DFT results

hexagonal BiNaCs2 in No. 194
functional: LDA
elastic stiffness constant C44: 8.92 GPa
Hill-averaged Poisson ratio: 0.268
longitudinal sound velocity vl (polycrystalline): 2.392 km/s
polycrystalline transverse sound velocity: 1.347 km/s
Debye temperature derived from elastic moduli: 128.1 K

orthorhombic V5Ti in No. 65
functional: MACE-MPA-0 (machine-learned potential)
mean atomic volume: 14 Å³/atom

MgSnSeTe in P63mc, on the lattice of CdSnSeTe
functional: LC-ωPBE
calculated band gap Eg: 5.2 eV

monoclinic CuCa2Ge2 in No. 12, +1% uniaxial strain along [100], other dimensions held
functional: PBEsol
calculated band gap Eg: 0.0 eV

tetragonal Cu2YGeP in No. 107, on the lattice of YRu2GeP
functional: LDA
remark: doubtful
density of states within about 0.2 eV of the Fermi energy: 0.415 states/eV per atom

Ba4PTe2Br in I4/mmm
functional: MS-B86bl
formation energy: -1.8 eV per atom

triclinic In5As2P2Sb in No. 1, P1 order with 44% unlike pairs
functional: MS1
remark: doubtful: it includes the strain energy of another functional's geometry
energy per atom referenced to the P1-ordered phase with 67% unlike pairs: 1.577 meV per atom

Ta4RhSi in I422
functional: LDA
formation energy: -0.4 eV per atom

tetragonal Al2CoNi2MnTi2 in No. 115, on the lattice of Ti2MnRh2CoAl2
functional: LDA
density of states within about 0.2 eV of the Fermi energy: 0.686 states/eV per atom

tetragonal WMoTiO9 in No. 99
functional: PBEsol
net spin moment: 0.2 μB/atom

monoclinic GaNbHfC in No. 6, on the lattice of TaNbGaC
functional: r²SCAN
average distance from each atom to its closest neighbor: 2.326 angstrom
average distance from the Hf site to its 3 nearest neighbors: 2.221 angstrom

LiCuS in Pnma
functional: PBEsol
reciprocal of the direction-averaged inverse hole effective mass: 0.851 mₑ